First-principles data

CaSc2S4 (P2/m, no. 10), temperature: 300, grain: 20 by Boltzmann equation in PET-MAD, on a structure that the potential relaxed and DFT didn't → mean LTC in 20 nm grains at 300 K from Boltzmann transport calculations using a machine-learned force field 3.36 W/(m K)
Mg4ZnS5 (P3m1), temperature: 300, grain: 20 by Boltzmann equation in PET-MAD, on a structure that the potential relaxed and DFT didn't → mean LTC in 20 nm grains at 300 K from Boltzmann transport calculations using a machine-learned force field 1.67 W/(m K)
ZnBe2Se3 (I-4m2, no. 119), temperature: 300, grain: 20 by Boltzmann equation in PET-MAD, on a structure that the potential relaxed and DFT didn't → mean LTC in 20 nm grains at 300 K from Boltzmann transport calculations using a machine-learned force field 5.15 W/(m K)
ZnGaON (P3m1), temperature: 300, grain: 20 by Boltzmann equation in PET-MAD, on a structure that the potential relaxed and DFT didn't → mean LTC in 20 nm grains at 300 K from Boltzmann transport calculations using a machine-learned force field 11.06 W/(m K)
AlSiCN (P3m1), temperature: 300, grain: 20 by Boltzmann equation in PET-MAD, on a structure that the potential relaxed and DFT didn't → mean LTC in 20 nm grains at 300 K from Boltzmann transport calculations using a machine-learned force field 29.70 W/(m K)
Mg3NiO4 (Pm-3m, no. 221), temperature: 300, grain: 20 by Boltzmann equation in PET-OMat, on a structure that the potential relaxed and DFT didn't → mean LTC in 20 nm grains at 300 K from Boltzmann transport calculations using a machine-learned force field 8.55 W/(m K)
MgAl2O4 spinel (Fd-3m), temperature: 300, grain: 20 by Boltzmann equation in PET-MAD, on a structure that the potential relaxed and DFT didn't → mean LTC in 20 nm grains at 300 K from Boltzmann transport calculations using a machine-learned force field 10.14 W/(m K)
GaAl3N4 (P3m1), temperature: 300, grain: 20 by Boltzmann equation in PET-MAD, on a structure that the potential relaxed and DFT didn't → mean LTC in 20 nm grains at 300 K from Boltzmann transport calculations using a machine-learned force field 20.13 W/(m K)
YScO3 (R-3), temperature: 300, grain: 20 by Boltzmann equation in PET-MAD, on a structure that the potential relaxed and DFT didn't → mean LTC in 20 nm grains at 300 K from Boltzmann transport calculations using a machine-learned force field 3.56 W/(m K)
HfNF (F-43m, no. 216), temperature: 300, grain: 20 by Boltzmann equation in PET-MAD, on a structure that the potential relaxed and DFT didn't → mean LTC in 20 nm grains at 300 K from Boltzmann transport calculations using a machine-learned force field 5.07 W/(m K)
ZnS (F-43m), temperature: 300, grain: 20 by Boltzmann equation in PET-MAD, on a structure that the potential relaxed and DFT didn't → mean LTC in 20 nm grains at 300 K from Boltzmann transport calculations using a machine-learned force field 4.66 W/(m K)
ZnAlSi6PS (Pmn21, no. 31), temperature: 300, grain: 20 by Boltzmann equation in PET-MAD, on a structure that the potential relaxed and DFT didn't → mean LTC in 20 nm grains at 300 K from Boltzmann transport calculations using a machine-learned force field 5.16 W/(m K)
Ge3SiO8 (Pmmm), temperature: 300, grain: 20 by Boltzmann equation in PET-MAD, on a structure that the potential relaxed and DFT didn't → mean LTC in 20 nm grains at 300 K from Boltzmann transport calculations using a machine-learned force field 12.17 W/(m K)
HfO2 (hafnium(IV) oxide) (Pbcn, no. 60), temperature: 300, grain: 20 by Boltzmann equation in PET-MAD, on a structure that the potential relaxed and DFT didn't → mean LTC in 20 nm grains at 300 K from Boltzmann transport calculations using a machine-learned force field 4.13 W/(m K)
ZnIn2GeN4 (I-42m), temperature: 300, grain: 20 by Boltzmann equation in PET-MAD, on a structure that the potential relaxed and DFT didn't → mean LTC in 20 nm grains at 300 K from Boltzmann transport calculations using a machine-learned force field 6.40 W/(m K)
ZnBe4Se5 (Imm2, no. 44), temperature: 300, grain: 20 by Boltzmann equation in PET-MAD, on a structure that the potential relaxed and DFT didn't → mean LTC in 20 nm grains at 300 K from Boltzmann transport calculations using a machine-learned force field 5.48 W/(m K)
Ni3B2O6 (Pnnm, no. 58), temperature: 300, grain: 20 by Boltzmann equation in PET-OMat, on a structure that the potential relaxed and DFT didn't → mean LTC in 20 nm grains at 300 K from Boltzmann transport calculations using a machine-learned force field 3.84 W/(m K)
MgS (magnesium monosulfide) (Fm-3m, no. 225), temperature: 300, grain: 20 by Boltzmann equation in PET-MAD, on a structure that the potential relaxed and DFT didn't → mean LTC in 20 nm grains at 300 K from Boltzmann transport calculations using a machine-learned force field 7.85 W/(m K)
Mg4NiO5 (I4/mmm, no. 139), temperature: 300, grain: 20 by Boltzmann equation in PET-OMat, on a structure that the potential relaxed and DFT didn't → mean LTC in 20 nm grains at 300 K from Boltzmann transport calculations using a machine-learned force field 8.94 W/(m K)
CuAlO2 (R-3m), temperature: 300, grain: 20 by Boltzmann equation in PET-MAD, on a structure that the potential relaxed and DFT didn't → mean LTC in 20 nm grains at 300 K from Boltzmann transport calculations using a machine-learned force field 16.11 W/(m K)
YAl(BO3)2 (R-3, no. 148), temperature: 300, grain: 20 by Boltzmann equation in PET-MAD, on a structure that the potential relaxed and DFT didn't → mean LTC in 20 nm grains at 300 K from Boltzmann transport calculations using a machine-learned force field 4.30 W/(m K)